Simulation summary

## ScNbSe4 [P3]
r²SCAN+rVV10 results
remark: the magnetic order is undecided
highest magnetic moment on any atom: 0.55 μ_B
magnetic polarization J: 0.07 T
absolute value of the spin polarization at E_F: 52 %

## PtSb2S4 [P-1]
r²SCAN+rVV10 results
cell volume per atom: 24.1 Å3/atom

## Ta17CrN9 [P1]
PBEsol+DMFT at 600 K, paramagnetic results
DMFT mass enhancement: 1.30
Sommerfeld constant per formula unit calculated within DMFT: 38.4 mJ/(mol K²)
DMFT local moment μ_loc (instantaneous): 2.4 μ_B
local magnetic moment at long times in dynamical mean-field theory: 1.24 μ_B
DMFT-calculated electronic gap of the paramagnet: 0.0 eV

## CuSeS3 [P1]
r²SCAN+rVV10 results
cell volume per atom: 22.6 Å3/atom

## CuLiTe [P63mc], (10-10) surface
r²SCAN+rVV10 results
surface formation energy: 0.59 J m⁻²

## α-AlNaH4, (001) surface
r2SCAN meta-GGA results
surface formation energy: 0.20 J m⁻²

## GaNbMoO7 [Pc]
r²SCAN+rVV10 results
D_calc: 5.47 g cm⁻³
energy relative to competing phases: 45 meV per atom
atomization energy per atom: 5.94 eV/atom

## MoSi [P4/nmm]
r²SCAN+DMFT at 600 K with a fixed double counting results
magnetic-ion contribution to the states at the poorer edge of the DMFT gap (0 if there is no gap or a wide band sets it): 0.00 %

## AlV2 [I4/mmm]
r2SCAN meta-GGA results
D_calc: 5.05 g cm⁻³
atomization energy per atom: 4.54 eV/atom
DOS at the Fermi level: 0.843 per eV per atom

## IrTiF5 [C2/c]
r²SCAN+U results
highest magnetic moment on any atom: 0.70 μ_B
magnetic polarization J: 0.00 T
E(lowest non-FM order) − E(FM): -13 meV per magnetic atom

## CoPdGe [Pnma]
DFT (PBEsol) results
heat of formation: -0.35 eV/atom

## V3Al2GaO12 [I-4]
HSE06 hybrid DFT results
calculated band gap: 5.17 eV